LaSc2Mg3 (P4/mmm, No. 123) was studied in DFT (r2SCAN), where its density equals 3.234 g/cm³, its mean nearest-neighbour (NN) spacing equals 3.177 angstrom, its cell parameter a equals 3.564 angstrom, its lattice constant c equals 12.20 angstrom and its mean distance between the Mg site and its first-shell neighbors equals 3.384 angstrom.
Within DFT (r2SCAN), ScZrN2 (P4/mmm) (-1% uniaxial strain along [110]) is found to have an average volume per atom of 11.6 Å³ per atom.
Al2AsSb (P3m1) was studied in DFT-PBEsol, where its K0 equals 61 GPa.
Within DFT (r2SCAN), CaGe (Cmcm, No. 63) (+1.5% biaxial strain in the (001) plane) is found to have a softest optical mode frequency at q = 0 (negative if unstable) of 83.23 cm⁻¹.
Within r²SCAN+SOC, ZrNbGaC (P-6m2, No. 187) is found to have a computed band gap Eg of 0.00 eV.
Within rSCAN, BaCuZnAs2 (I-4m2) is found to have a formation enthalpy of -0.68 eV per atom.
Within PBEsol+D3(BJ), SrO2 (Immm, No. 71) is found to have a computed band gap Eg of 2.07 eV.
RhMn (Pm-3m, No. 221) (on the lattice of RhGa) was studied in hybrid DFT (HSE06) (remark: without LO-TO splitting), where its highest phonon wavenumber at q = 0 (without LO–TO splitting) equals 256 cm⁻¹.
Within DFT-PBEsol, Rb3Cu2I5 (Immm, No. 71) is found to have a conduction-band effective mass of 0.38 m₀.
Within rev-vdW-DF2, TiAuIn2 (P4/mmm, No. 123) is found to have an average volume per atom of 19.4 Å³ per atom.
Within mBJ, BiNbO4 (P2/c, No. 13) is found to have a computed band gap Eg of 2.79 eV. Measurements on BiNbO4 (phase not stated) find a band gap of 3.5 eV.
Within MACE-MPA-0 (machine-learned potential), Au2SiSb (R3m, No. 160) (remark: without LO-TO splitting) is found to have a highest phonon wavenumber at q = 0 (without LO–TO splitting) of 179 cm⁻¹.